Computed values

the study of a defect in HSE06 (in r²SCAN+rVV10's lattice) gives vanadium on the aluminum site in ZnAlSbTe [No. 160] a HSE06 defect acceptor level above the VBM of 1.10 eV and a deepest defect transition level measured from the nearer of the VBM and CBM (HSE06) of 0.95 eV.
the study of a defect in HSE06 (with r²SCAN's lattice and size correction) predicts that titanium on the germanium site (TiGe) in ordered BeGeAs₁.₅P₀.₅ [No. 5] has a HSE06 defect acceptor level above the VBM of 0.77 eV and a deepest defect transition level measured from the nearer of the VBM and CBM (HSE06) of 0.55 eV.
the study of a defect in HSE06 (on r²SCAN+rVV10's structures) gives a hydrogen interstitial defect (Hᵢ) in K₄ZrO₄ [No. 2] a HSE06 defect acceptor level above the VBM of 3.43 eV, a deepest defect transition level measured from the nearer of the VBM and CBM (HSE06) of 1.06 eV and a HSE06 donor level of H_i below the conduction band minimum of 1.06 eV.
the study of a defect in HSE06 (with r²SCAN's lattice and size correction) gives cobalt on the beryllium site (CoBe) in BeZnSi₂P₄ [No. 82] a HSE06 defect acceptor level above the VBM of 1.67 eV and a deepest defect transition level measured from the nearer of the VBM and CBM (HSE06) of 0.29 eV.
the study of a defect in HSE06 (on r²SCAN+rVV10's structures) gives arsenic on the selenium site (AsSe) in K₂PtSe₂ [No. 71] a HSE06 defect acceptor level above the VBM of 1.33 eV and a deepest defect transition level measured from the nearer of the VBM and CBM (HSE06) of 0.67 eV.
the study of a defect in HSE06 (with r²SCAN+rVV10's lattice and size correction) predicts that a chlorine interstitial defect (Clᵢ) in V₂O₅ [No. 62] has a HSE06 defect acceptor level above the VBM of 3.43 eV and a deepest defect transition level measured from the nearer of the VBM and CBM (HSE06) of 1.58 eV.
the study of a defect in HSE06 (with r²SCAN's lattice and size correction) gives phosphorus on the molybdenum site (PMo) in Cu₄Mo₅O₁₇ [No. 2] a HSE06 defect acceptor level above the VBM of 0.82 eV and a deepest defect transition level measured from the nearer of the VBM and CBM (HSE06) of 0.82 eV.
the study of a defect in HSE06 (with r²SCAN's lattice and size correction) predicts that copper on the silicon site (CuSi) in α-quartz SiO₂ [No. 154] has a HSE06 defect acceptor level above the VBM of 1.92 eV and a deepest defect transition level measured from the nearer of the VBM and CBM (HSE06) of 3.50 eV.